Calculated properties

Calculations on Cd substituting for Au in ZrAu2Ga (Fm-3m) (1 in 16) with HSE06 yield an average DOS within approximately ±0.4 eV of the Fermi level of 0.296 states/eV per atom.
With HISS+SOC, we obtain for the (110) surface of CuGaGe (F-43m) (6.1 Å film) (remark: doubtful: it includes the strain energy of another functional's geometry) a surface energy σ of 0.90 J/m2.
With MACE-MPA-0 (machine-learned potential), we obtain for a neutral Sr-on-Pt antisite defect (SrPt) (12-fold site) in strontium platinum phosphide SrPt3P (Pm) (30-atom cell, from the pure elements) an E_form of 1.02 eV.
Calculations on the intermetallic MgZrRh (1 0 0) surface (P4/nmm) (13.0 Å film) with r2SCAN yield a surface energy σ of 1.88 J/m2.